Compound & System & Functional & Remark & Result \\
\hline
Si(110) covered with hydrogen except at the reacting site & band of the bend of SiH bonded to three Si (8 modes per cell) at the reacting site after the step GaCl3(g) → GaCl2* + Cl* (at two bonded surface atoms (bare Si and bare Si)), 1.3 nm² supercell & PBEsol & not checked against measurements; the product may have lower forms & out-of-plane IR intensity per cell 2.9 km/mol \\
α-cristobalite SiO$_2$(101) surface with 4.9 single silanol groups per nm² & band of the Si-O stretch of OH bonded to Si (mixed with the bend of OH bonded to Si; motion of the slab's own bonds; 8 modes per cell) at the reacting site after the step O-SiMe3* + AlCl3 → O-AlCl2* + SiMe3Cl (earlier: SiMe3(NMe2) binds at O-H and loses NMe2 as HNMe2), 1.6 nm² supercell & rev-vdW-DF2 & not checked against measurements; the product may have lower forms & out-of-plane IR intensity per cell 530 km/mol \\
adsorbate-free Mo(110) & band of the antisymmetric C-H stretch of CH3 bonded to three Mo (the higher in wavenumber of 2 such; one mode per cell) at the reacting site after the step NMe2* → NMe* + CH3* (earlier: NMe2 is adsorbed alone), 1.1 nm² supercell & PBEsol & not checked against measurements; the product may have lower forms & out-of-plane IR intensity per cell 0.4 km/mol \\
β-Si$_3$N$_4$(0001) with surface densities of 6.0 nm⁻² for NH$_2$ and 6.0 nm⁻² for NH & band of the symmetric Si-N stretch of NH bonded to two Si (mixed with the motion of the slab's own bonds; bend of SiH bonded to two Cl and N; one mode per cell) at the reacting site after the step N-H* + SiHCl3 → N-SiHCl2* + HCl, 1.5 nm² supercell & rev-vdW-DF2 & not checked against measurements; the product may have lower forms; less sure, as it couples to atoms that were held & out-of-plane IR intensity per cell 0.4 km/mol \\
ZB ZnS(110) at a coverage of 1 H$_2$S per top-layer Zn (2/3 as H$_2$S*, 1/3 as SH* + H*) & band of the S-H stretch of hydrogen-bonded SH2 bonded to Zn (the lower in wavenumber of 2 such; one mode per cell) at the reacting site after the step S-H* + SiMe3(NMe2) → S-SiMe3* + HNMe2, 1.2 nm² supercell & rev-vdW-DF2 & not checked against measurements; the product may have lower forms & out-of-plane IR intensity per cell 1.0 km/mol \\
hydroxylated m-HfO$_2$(001) (7.6 μ-OH per nm²) & band of the O-H stretch of OH bonded to two Hf (one mode per cell) at the reacting site after the step O-H* + MoO2Cl2 → O-MoO2Cl* + HCl, 1.1 nm² supercell & PBEsol & not checked against measurements; the product may have lower forms; rough, from few k-points & I$_{IR}$ per cell (in-plane, x + y) 8.7 km/mol \\
adsorbate-free Ru(0001) & band of the skeletal bend at CH bonded to two C and Ru (the 3rd highest in wavenumber of 3 such; 3 modes per cell) at the reacting site after the step RuCp2 → Ru(C5H5)* + C5H5*, 1.0 nm² supercell & r2SCAN+rVV10 & not checked against measurements; the product may have lower forms & out-of-plane IR intensity per cell 0.0 km/mol \\
amorphous InGaZnO$_4$ surface with 6.9 OH groups per nm² & band of the bend of OH bonded to Ga and In (mixed with the bend of OH bonded to Ga; the lower in wavenumber of 2 such; one mode per cell) at the reacting site after the step O-AlCl2* + H2O → O-AlCl(OH)* + HCl (earlier: AlCl3 monomer binds at O-H and loses Cl as HCl), 1.2 nm² supercell & PBEsol & not checked against measurements; one small patch, and a learned potential made the glass; the product may have lower forms & out-of-plane IR intensity per cell 1.3 km/mol \\